- Ti3Co5 (space group Cmmm), W_{Ti} defect (10-fold site), 1 in 12: r²SCAN (remark: doubtful) density of states within about 0.4 eV of the Fermi energy 0.641 states/eV per atom, near-EF spin polarization 15.85 %, total spin magnetic moment of the cell 10.86 Bohr magnetons, highest spin magnetic moment among all atomic sites 1.597 Bohr magnetons
- WPd12Sn3 (space group P4/mmm), Pt_{Pd} defect (site 3 of 5), 4.17% Pt: LDA density of states within about 0.4 eV of the Fermi energy 0.517 states/eV per atom
- EuLaI4 (space group C2/c), Hf_{Eu} defect, 1 in 4: GGA-PBEsol (remark: doubtful) density of states within about 0.4 eV of the Fermi energy 0.527 states/eV per atom
- Hf2Rh (space group Fd-3m): HSE density of states within about 0.4 eV of the Fermi energy 0.650 states/eV per atom
- NiTeS2 (space group R-3m): HSE density of states within about 0.4 eV of the Fermi energy 0.596 states/eV per atom
- AlBNSb (space group P3m1): GGA-PBEsol density of states within about 0.4 eV of the Fermi energy 0.135 states/eV per atom
- LaRhIn (space group P31m), neutral Vac_{In} defect, 27-atom cell: mTASK density of states within about 0.4 eV of the Fermi energy 0.618 states/eV per atom
- SrCrNiP2 (space group I-4m2): r²SCAN density of states within about 0.4 eV of the Fermi energy 0.608 states/eV per atom
- ZrCuAl2 (space group C2/m), neutral Vac_{Zr} defect (20-fold site), 36-atom cell: LDA density of states within about 0.4 eV of the Fermi energy 0.377 states/eV per atom
- Sc3HfC2S2 (space group P3m1): r2SCAN+SOC density of states within about 0.4 eV of the Fermi energy 0.258 states/eV per atom
- Hf3ZrN2 (space group P-3m1), neutral Zr_{i} defect, 36-atom cell: GGA-PBEsol density of states within about 0.4 eV of the Fermi energy 0.591 states/eV per atom
- La6P5S (space group C2/m), neutral Vac_{P} defect (site 2 of 3), 36-atom cell: r2SCAN+SOC density of states within about 0.4 eV of the Fermi energy 0.326 states/eV per atom
- YPo (space group Fm-3m): GGA-PBEsol density of states within about 0.4 eV of the Fermi energy 0.628 states/eV per atom, ω_max(Γ) of the simulation cell 153.3 1/cm
- Y10Ga3Bi3 (space group P-62m), Lu substituting for Y (next to 3 Bi, 2 Ga and 10 Y), 1 in 20: HISS density of states within about 0.4 eV of the Fermi energy 0.442 states/eV per atom
- TiSe2 (space group P6_3/mmc): r2SCAN+D3(BJ) density of states within about 0.4 eV of the Fermi energy 0.436 states/eV per atom
- MoSiC2 (space group P1): GGA-PBEsol (remark: doubtful: it relaxed to a cell whose proportions differ from the given one's by over 8%) density of states within about 0.4 eV of the Fermi energy 0.407 states/eV per atom
- SrNi3Si2 (space group P6_3/mmc): mBEEF density of states within about 0.4 eV of the Fermi energy 0.440 states/eV per atom
- NbVN2 (space group P-6m2), C_{N} defect (next to 6 V), 1 in 24: TM density of states within about 0.4 eV of the Fermi energy 0.350 states/eV per atom
- Nb3S4 (space group P6_3/m), As_{Nb} defect, 1 in 12: r²SCAN density of states within about 0.4 eV of the Fermi energy 0.400 states/eV per atom
- PtNb2Te6 (space group C2/m): vdW-DF-C09 density of states within about 0.4 eV of the Fermi energy 0.328 states/eV per atom
- YSc2N3 (space group P-3m1): TPSS density of states within about 0.4 eV of the Fermi energy 0.037 states/eV per atom
- Hf3ZrS5Te3 (space group P3m1), Br_{Te} defect (site 3 of 3), 1 in 12: r²SCAN density of states within about 0.4 eV of the Fermi energy 0.270 states/eV per atom
- ZrTiAu6 (space group C2/m): vdW-DF-C09 density of states within about 0.4 eV of the Fermi energy 0.630 states/eV per atom
- V3CrSe8 (space group R-3m): r²SCAN density of states within about 0.4 eV of the Fermi energy 0.514 states/eV per atom, near-EF spin polarization 75.18 %, highest spin magnetic moment among all atomic sites 2.794 Bohr magnetons
- ZrRhGa (space group P-62m): HSEsol (remark: doubtful: the cell's symmetry or starting geometry may have kept it from a lower structure) density of states within about 0.4 eV of the Fermi energy 0.417 states/eV per atom
- Sc4C2STe (space group Amm2): r²SCAN density of states within about 0.4 eV of the Fermi energy 0.199 states/eV per atom
- Ti2RhCo5 (space group I4/mmm), neutral Vac_{Rh} defect, 32-atom cell: GGA-PBEsol density of states within about 0.4 eV of the Fermi energy 1.265 states/eV per atom, near-EF spin polarization -36.08 %, total spin magnetic moment of the cell 15.42 Bohr magnetons, highest spin magnetic moment among all atomic sites 0.996 Bohr magnetons
- NbMo3S2Se6 (space group P3m1), neutral Mo_{i} defect, 36-atom cell: GFN1-xTB (tight binding) density of states within about 0.4 eV of the Fermi energy 0.480 states/eV per atom
- Ti2Ni3 (space group Cmcm), Pt_{Ni} defect (next to 7 Ni and 5 Ti), 8.33% Pt: LDA density of states within about 0.4 eV of the Fermi energy 0.818 states/eV per atom
- B1 ScP, neutral Vac_{Sc} defect, 32-atom cell: r²SCAN density of states within about 0.4 eV of the Fermi energy 0.220 states/eV per atom
- NbMoSe4, neutral Vac_{Nb} defect in a sheet, 36-atom cell: GFN1-xTB (tight binding) density of states within about 0.4 eV of the Fermi energy 0.706 states/eV per atom
- Sr2Pd4PSb3 (space group P-4m2): HISS density of states within about 0.4 eV of the Fermi energy 0.389 states/eV per atom